Computed values

Calculations on CuRuS3 (R-3c) with r²SCAN+rVV10 yield a net magnetic moment μ of 0.00 Bohr magnetons per atom.
Calculations on MnScThO5 (P21/c) with r²SCAN+U yield a net magnetic moment μ of 0.00 Bohr magnetons per atom.
With r²SCAN+rVV10, we obtain for rubidium copper palladium sulfide (Rb₂CuPd₂S₄) (Pm) a net magnetic moment μ of 0.00 Bohr magnetons per atom.
With HSE06 hybrid DFT, we obtain for scandium aluminum nitride (ScAl₂N₃) (Cmc2₁) a net magnetic moment μ of 0.00 Bohr magnetons per atom.
Calculations on ZnSn2SiO5 (P-1) with r²SCAN+rVV10 yield a net magnetic moment μ of 0.00 Bohr magnetons per atom.
With DFT (PBEsol), we obtain for titanium molybdenum sulfide (TiMo₆S₈) (R3̄) (remark: the magnetic order is undecided) a net magnetic moment μ of 0.03 Bohr magnetons per atom.
With r²SCAN+U, we obtain for double perovskite Ba₂MnO₆W (Fm3̄m) a net magnetic moment μ of 0.00 Bohr magnetons per atom.
Calculations on gallium vanadium oxide (Ga₃VO₆) (R3̄) with r²SCAN+U yield a net magnetic moment μ of 0.00 Bohr magnetons per atom.
Calculations on Sc3ZrGeAs3 (Pm-3m) with r2SCAN meta-GGA yield a net magnetic moment μ of 0.00 Bohr magnetons per atom.
With r2SCAN meta-GGA, we obtain for Co4Ni (R-3m) a net magnetic moment μ of 1.58 Bohr magnetons per atom.
Calculations on La3V4Fe3 (P4/nmm) with r2SCAN meta-GGA yield a net magnetic moment μ of 0.18 Bohr magnetons per atom.
Calculations on tantalum nitride (Ta₄N) (P2/m) with r2SCAN meta-GGA yield a net magnetic moment μ of 0.00 Bohr magnetons per atom.
With r2SCAN meta-GGA, we obtain for Na₄SSe₄W (Pna2₁) a net magnetic moment μ of 0.00 Bohr magnetons per atom.
With r²SCAN+U, we obtain for anatase HfO₂ a net magnetic moment μ of 0.00 Bohr magnetons per atom.
With r2SCAN meta-GGA, we obtain for intermetallic LaAu₂Pb₂ (P4/nmm) a net magnetic moment μ of 0.00 Bohr magnetons per atom.
With r2SCAN meta-GGA, we obtain for intermetallic MnPdZn (P4/mmm) a net magnetic moment μ of 0.00 Bohr magnetons per atom.